Computed values

harmonic transition-state theory on optB88-vdW//rev-vdW-DF2 predicts that the Mo(111) surface reaction step Al(CH<sub>3</sub>)<sub>3</sub>(s) + MoO<sub>2</sub>I<sub>2</sub>(s) → Al(CH<sub>3</sub>)<sub>3</sub>I(s) + MoO<sub>2</sub>I(s), with (s) denoting an adsorbed surface species (remark: the same calculation in rev-vdW-DF2 missed its lab check on barriers; a bond is so stretched that an adsorbate may be little more than its pieces; the barrier may be far too high, as the path may not begin at the reactant's lowest pose; only an estimate, as no saddle converged; further bonds break past the saddle) has a log10 of the forward rate constant in s⁻¹ (200 °C, per site at unit coverages) of -20.7, a log10 of the forward rate constant in s⁻¹ (300 °C, per site at unit coverages) of -14.9 and a log10 of the forward rate constant in s⁻¹ (400 °C, per site at unit coverages) of -10.8. harmonic transition-state theory on RPBE//rev-vdW-DF2 predicts that the reaction Zr(Cp)* → Zr(cyclo[CCHCHCHCH])* + H* on Al-terminated D023-ZrAl3(110) has a log10 of the forward rate constant in s⁻¹ (200 °C) of -7.0, a log10 of the forward rate constant in s⁻¹ (300 °C) of -3.6, a log10 of the forward rate constant in s⁻¹ (400 °C) of -1.2 and a log10 of the backward rate constant in s⁻¹ (300 °C, per site at unit coverages) of 2.7. harmonic transition-state theory on RPBE//rev-vdW-DF2 gives the step MoO<sub>2</sub>Br<sub>2</sub>* + SiI<sub>3</sub>* → MoO<sub>2</sub>Br* + SiBrI<sub>3</sub>* on the Si-terminated (10-11) facet of hexagonal MoSi<sub>2</sub> (remark: the surface itself rearranges; an adsorbate has partly split; close to its periodic image, so may depend on the cell's size; further bonds break past the saddle) a log10 of the forward rate constant in s⁻¹ (200 °C, per site at unit coverages) of 0.2, a log10 of the forward rate constant in s⁻¹ (300 °C, per site at unit coverages) of 2.3 and a log10 of the forward rate constant in s⁻¹ (400 °C, per site at unit coverages) of 3.8. harmonic transition-state theory on r2SCAN+rVV10//rev-vdW-DF2 gives the reaction SiCl3N(C(CH3)(NCH3))(CH3)* → Me-amd* + SiCl3* on Co/Si-terminated CoSi2(110) (Me-amd: N,N'-dimethylacetamidinate) (remark: the same calculation in rev-vdW-DF2 missed its lab check on barriers; a lower, chelated state may have been missed; the saddle is mainly another motion than the bond's breaking) a log10 of the forward rate constant in s⁻¹ (200 °C) of 5.8, a log10 of the forward rate constant in s⁻¹ (300 °C) of 6.7 and a log10 of the forward rate constant in s⁻¹ (400 °C) of 7.3. harmonic transition-state theory on RPBE//rev-vdW-DF2 predicts that the reaction AlH3(N(CH3)3)* → AlH2(N(CH3)3)* + H* on Al-terminated RuAl(100) precovered with 2.5 (EtCp) per nm² (1.61 nm² surface supercell) (remark: the layer rearranges into a higher form than its reference, and a lower one may exist; the search may have missed a lower arrangement of the layer; may be too fast, as any rise to the separated fragments isn't counted; the reactant is unbound in this method, so this means little) has a log10 of the forward rate constant in s⁻¹ (200 °C) of 1.4, a log10 of the forward rate constant in s⁻¹ (300 °C) of 3.6 and a log10 of the forward rate constant in s⁻¹ (400 °C) of 5.1. harmonic transition-state theory on optB88-vdW//rev-vdW-DF2 predicts that CH<sub>2</sub>N* → CH<sub>2</sub>* + N* on the Al-terminated NiAl(100) surface (remark: the same calculation in rev-vdW-DF2 missed its lab check on barriers) has a log10 of the forward rate constant in s⁻¹ (200 °C) of 0.3, a log10 of the forward rate constant in s⁻¹ (300 °C) of 2.6, a log10 of the forward rate constant in s⁻¹ (400 °C) of 4.3 and a log10 of the backward rate constant in s⁻¹ (300 °C, per site at unit coverages) of -7.7. harmonic transition-state theory on rev-vdW-DF2 predicts that the reaction Al(N(CH3)2)3* → Al(N(CH3)2)2* + N(CH3)2* on Al-terminated θ-CuAl2(001) precovered with 21.9 Cu per nm² (1.83 nm² surface supercell) (remark: this method missed its lab check on clean surfaces' barriers; the surface itself rearranges; the layer has a lower arrangement that the search missed; the layer rearranges into a lower form than its reference; the layer is metastable; may be too fast, as any rise to the separated fragments isn't counted) has a log10 of the forward rate constant in s⁻¹ (200 °C) of 5.7, a log10 of the forward rate constant in s⁻¹ (300 °C) of 7.0 and a log10 of the forward rate constant in s⁻¹ (400 °C) of 7.9. harmonic transition-state theory on rev-vdW-DF2 gives decomposition of adsorbed OC(O)CCO to adsorbed CC(O)O and adsorbed CO on the Ir(100) surface (remark: this method missed its lab check on barriers) a log10 of the forward rate constant in s⁻¹ (200 °C) of 9.1, a log10 of the forward rate constant in s⁻¹ (300 °C) of 9.8, a log10 of the forward rate constant in s⁻¹ (400 °C) of 10.2 and a log10 of the backward rate constant in s⁻¹ (300 °C, per site at unit coverages) of 0.5.